Computed values

bare Co(0001), ordered monolayer of the carboxylic acid C13H26O2 (R-COOH → RCOO* + ½ H2, R = dodecyl); r2SCAN+rVV10 on rev-vdW-DF2 geometries (remark: this kind of calculation missed its lab check); coverage Γ of lowest E per molecule (tested at 3.81, 4.76 and 5.44) 5.44 molecules/nm²
PhEt adsorbed on Ru(10-15), PhEt: ethylbenzene; r2SCAN+rVV10//rev-vdW-DF2 (remark: the same calculation in rev-vdW-DF2 missed its lab check); adsorption energy ΔE_ads (exothermic negative) -3.17 eV; formation energy ΔE_f with respect to gaseous CH4 and H2 5.41 eV
bare Ir(111) surface, Cl atom (bonded to Ta) of intact adsorbed TaCl5, coverage 0.98 × 10¹⁴ cm⁻²; r2SCAN on r2SCAN+rVV10 geometries; ground-state QTAIM charge of Cl -0.54 e
β-Si3N4(0001) surface terminated with 6.0 NH2 and 6.0 NH per nm², band of the symmetric N-H stretch of hydrogen-bonded NH2 bonded to two Si (one mode per cell) at the reacting site after the step N-MoCl4* + NH3 → N-MoCl3(NH2)* + HCl (earlier: MoCl5 binds at N-H and loses Cl as HCl; one surface proton had also moved), 1.5 nm² surface cell; r2SCAN+rVV10 (remark: the product may have lower forms); mean internuclear distance r of the bonds taking part in the stretch 1.046 angstrom; bond-parallel Cartesian force constant k_∥ between the two bonded atoms 28.4 eV/Å²; HB length (H...N) 1.79 angstrom
amorphous In-Ga-O with In:Ga = 3:1, O atom (bonded to 2 In and 1 Ga; to 3 In and 1 Ga without the defect; 1.84 Å from the defect) at interstitial H (charge +1; as a hydroxyl; nearest metals In at 2.4 Å, Ga at 2.7 Å, In at 2.7 Å, In at 2.8 Å and In at 2.9 Å); r2SCAN (remark: not checked against measurements; a learned potential made the glass; without the cell's charged background, about 0.2 eV higher per unit of positive charge; with the core hole its sign may differ); ΔE_B(O 1s, initial state) with respect to the pristine-film O average -0.26 eV; initial-state O 1s core-level binding energy shift relative to the same atom in the defect-free structure 0.17 eV
In2O3 in the amorphous phase, In atom (neighbours O at 2.07, 2.14, 2.24, 2.24, 2.26 and 2.33 Å; nearest metal In at 3.20 Å; 5.22 Å from the defect) at an O vacancy (charge +1; the missing O was bonded to 3 In; nearest metals In at 2.0 Å, In at 2.1 Å, In at 2.5 Å, In at 3.4 Å and In at 3.7 Å); r2SCAN (remark: not checked against measurements; a learned potential made the glass; this method's Ga and In couplings were 30 to 70% too small in two measured radicals; the isotropic part lacks core polarization; this form is never the stable one in HSE06); isotropic hyperfine parameter a for In-115 56.6 MHz; smallest-magnitude principal value of the ¹¹⁵In hyperfine tensor 54.9 MHz; ¹¹⁵In A-tensor principal value (middle by absolute value) 55.1 MHz; ¹¹⁵In HFCC (largest-magnitude principal component) 59.9 MHz
gas-phase reaction CuCp(CO) → CuCp + CO; a collision-limit estimate on CCSD(T)//PBE0-D3(BJ) (remark: not checked against measurements); upper bound on log10(k∞/s⁻¹) at 200 °C -4.5; upper bound on log10(k∞/s⁻¹) at 300 °C -0.5; upper bound on log10(k∞/s⁻¹) at 400 °C 2.2
Re(0001) with 1.0×10¹⁴ cm⁻² Cl adsorbed on the terrace, etch step *ReCl4 + *Cl → ReCl5(g) (the Re is an adatom, and takes Cl from the terrace), 1.05 nm² supercell; r2SCAN+rVV10 (remark: not checked against measurements; a structure isn't fully relaxed; the open-shell product is less sure); desorption energy of the gas-phase product from its most stable adsorbed configuration found 5.73 eV
Pd 3-mer on Si(111) with a complete CH3 termination of one CH3 on every top Si atom, without surface reaction; rev-vdW-DF2 (remark: the same calculation in r2SCAN+rVV10 missed its lab check; may include a change of the surface itself; a lower flat form between the capping groups may have been missed; rests on an intact structure that is metastable against reacting with the surface; the flat form may be barely stable, or a saddle); energy of the heaped or upright form less the flat-lying form -0.94 eV
amorphous In-Ga-Zn-O (In:Ga:Zn = 2:1:3), O atom (bonded to 2 In and 1 Zn; to 2 In and 2 Zn without the defect; 3.15 Å from the defect) at an O vacancy holding one H (charge +1; as H on metal; the missing O was bonded to 1 In, 1 Ga and 2 Zn; nearest metals Ga at 1.8 Å, Zn at 2.0 Å, Zn at 2.4 Å, In at 2.6 Å and Zn at 3.5 Å); LAK on r2SCAN geometries (remark: such values missed their lab check; a learned potential made the glass); ¹⁷O NMR quadrupolar coupling parameter C_Q 3.58 MHz
fluorite CoSi2 Σ11 (113)[1-10] symmetric tilt boundary with Zn replacing Co, solute coverage 1.07 atoms/nm²; PBEsol (remark: not checked against measurements); minimum E_seg with respect to an equivalent bulk CoSi2 site (negative if bound) -0.37 eV
α-quartz SiO2, Al dopant on a Si site paired with an As dopant on a Si site, charge -1, spin 1/2, about C1 symmetry, nucleus: O with 1 Si at 1.61 Å and 1 As at 1.75 Å, 1.75 Å from the atom with the most spin; r2SCAN on HSE06 geometries (remark: this charge is never the stable one); ¹⁷O quadrupolar coupling constant C_Q -7.37 MHz; local spin population from Voronoi analysis 0.041 electrons